r²SCAN+rVV10 run on Ta₄C₂N (P6₃/mmc, no. 194) finished: density = 14.80 g/cm³, energy above competing phases = 79 meV/atom, cohesive energy = 8.51 eV/atom, states at Fermi level = 0.29 per eV per atom
GGA-PBEsol run on SnTh₃O₄ (P4/mmm, no. 123) finished: density = 10.17 g/cm³, energy above competing phases = 25 meV/atom, states at Fermi level = 0.10 per eV per atom
r²SCAN run on Al₂ZnNi (P4₂/mnm, no. 136) finished: density = 4.97 g/cm³, energy above competing phases = 59 meV/atom, cohesive energy = 3.67 eV/atom, states at Fermi level = 0.19 per eV per atom
r²SCAN run on MgB₂F₈ (P4/nnc, no. 126) finished: density = 2.63 g/cm³, energy above competing phases = 49 meV/atom, cohesive energy = 5.16 eV/atom
r²SCAN run on PbCaO₃ (Pnma, no. 62) finished: density = 7.17 g/cm³, energy above competing phases = 17 meV/atom, cohesive energy = 4.63 eV/atom
r²SCAN run on monoclinic HfO₂ finished: density = 10.10 g/cm³, energy above competing phases = -389 meV/atom, cohesive energy = 7.82 eV/atom [lab value: density 10.108 g/cm³ (monoclinic, baddeleyite type, 298 K, X-ray density), cohesive energy 7.6959 eV per atom (monoclinic, 0 K)]
r²SCAN run on Zr2Ta3Re (P63/mmc) finished: density = 12.93 g/cm³, cohesive energy = 7.34 eV/atom, states at Fermi level = 1.066 per eV per atom
r²SCAN run on Ti2NbC3 (Pnma) finished: density = 5.90 g/cm³, energy above competing phases = -2 meV/atom, cohesive energy = 7.34 eV/atom, states at Fermi level = 0.25 per eV per atom